{"compound": "orthorhombic titanium zinc nitride (Ti3ZnN)", "space_group": "Cmcm", "system": "(001) surface plane", "method": "DFT-r2SCAN", "E_surf [J/m²]": 2.15}
{"compound": "Bi11CrF36", "space_group": "C2", "system": "(001) surface", "method": "DFT-r2SCAN", "E_surf [J/m²]": 0.31}
{"compound": "monoclinic aluminum ruthenium oxide (AlRuO4)", "space_group": "P21/c", "method": "DFT-HSE06", "calculated direct gap E_g^dir [eV]": 1.84, "calculated E_g^SOC [eV]": 1.76}
{"compound": "monoclinic As2Te2S", "space_group": "P21/c", "system": "neutral sulfur monovacancy (V_S), μ_S at the S-rich limit", "method": "r2SCAN+rVV10", "formation energy E_f [eV]": 1.54}
{"compound": "CdHfO3", "space_group": "R-3", "method": "DFT-HSE06", "calculated bandgap [eV]": 4.59}
{"compound": "orthorhombic Ca-Mg-Ga compound Ca3Mg4Ga4", "space_group": "Immm", "method": "RPBE", "remark": "−2.15 eV and −2.18 eV on other faces", "DFT-RPBE adsorption energy E_ads of Cl [eV]": -2.625}
{"compound": "trigonal nickel aluminum selenide (NiAl2Se4)", "space_group": "P-3m1", "method": "r2SCAN+rVV10", "volume [Å^3/atom]": 22.5}
{"compound": "rhombohedral Er4Sb3Se", "space_group": "R-3m", "system": "(01-15) surface plane", "method": "r2SCAN+rVV10", "WF [eV]": 3.71}
{"compound": "orthorhombic barium germanide (Ba3Ge5)", "space_group": "Cmcm", "system": "(111) surface plane", "method": "DFT (LDA)", "WF [eV]": 2.33}
{"compound": "orthorhombic cadmium beryllium telluride (CdBeTe2)", "space_group": "Pna21", "system": "(010) surface plane", "method": "DFT-r2SCAN", "remark": "on (010), nearest to Be and Te", "H2 dissociation barrier starting from the gas-phase molecule at the r2SCAN level [eV]": 1.24, "r2SCAN dissociative adsorption energy of H2 (adjacent fragments) [eV]": 1.11, "TS energy for H2 bond scission calculated with the r2SCAN meta-GGA [eV]": 1.24}
{"compound": "ZnAl2Se4", "space_group": "I-4", "system": "(100) surface", "method": "r2SCAN+rVV10", "E_surf [J/m²]": 0.71}
{"compound": "cubic Li-Mg-Ga compound LiMg2Ga", "space_group": "Fm-3m", "system": "(111) surface plane", "method": "DFT-r2SCAN", "WF [eV]": 2.77}
{"compound": "monoclinic silver tantalum telluride (AgTa2Te4)", "space_group": "C2/m", "method": "r2SCAN+rVV10", "B_0 [GPa]": 63}
{"compound": "Sc2Tc3Fe", "space_group": "P63/mmc", "method": "DFT-r2SCAN", "magnetic moment per atom [Bohr magnetons per atom]": 0.00}
{"compound": "hexagonal MgCoOS", "space_group": "P63mc", "system": "(10-10) surface plane", "method": "r2SCAN+rVV10", "VBM depth below vacuum [eV]": 5.22}
{"compound": "triclinic Fe2(CH4N2S)2(NO)4(S2O3)", "space_group": "P-1", "method": "DFT-HSE06", "calculated bandgap [eV]": 3.33}
{"compound": "orthorhombic titanium iridium oxide (TiIrO4)", "space_group": "Cmmm", "method": "DFT-r2SCAN", "Wulff shape elongation": 1.14, "Wulff shape flatness": 1.42, "Wulff area fraction of the main facet family [%]": 35, "⟨γ⟩_Wulff [J/m²]": 1.391, "5 nm particle formation energy [eV per atom]": -1.942, "Wulff shape sphericity Ψ": 0.89}
{"compound": "rhombohedral Y-Ag-In compound Y4Ag3In", "space_group": "R-3m", "method": "DFT-r2SCAN", "formation enthalpy [eV per atom]": -0.41}
{"compound": "orthorhombic lanthanum bismuth titanium oxide (La2Bi2Ti3O12)", "space_group": "Aea2", "method": "DFT-HSE06", "calculated direct gap E_g^dir [eV]": 3.55, "calculated E_g^SOC [eV]": 3.50}
{"compound": "Dy3Pd3Pb3H", "space_group": "P-62c", "system": "no spin", "method": "DFT-r2SCAN", "formation enthalpy [eV per atom]": -0.80}
{"compound": "monoclinic ZrGe2O6", "space_group": "C2/c", "method": "G₀W₀@r2SCAN", "calculated E_g,dir − E_g (G0W0, no excitonic effects) [eV]": 0.00}
{"compound": "orthorhombic barium hafnium oxide (Ba2HfO4)", "space_group": "Pbam", "system": "face: (0 1 0)", "method": "r2SCAN+rVV10", "⟨γ⟩_Wulff [J/m²]": 0.61, "Wulff area fraction of the main facet family [%]": 74, "Wulff shape flatness": 1.56, "Wulff shape elongation": 1.7, "Wulff shape sphericity Ψ": 0.792, "5 nm particle formation energy [eV per atom]": -3.250}
{"compound": "CoTi4S8", "space_group": "C2/m", "method": "DFT-r2SCAN", "volume [Å^3/atom]": 17.7}
{"compound": "cubic gold antimonide (AuSb)", "space_group": "Fm-3m", "system": "(311) surface plane", "method": "r2SCAN+rVV10", "WF [eV]": 4.66}